Calculated properties

r2SCAN, from the Fermi surface gives ZrTi (space group P-6m2) a ⟨ω_p⟩ of 3.77 eV.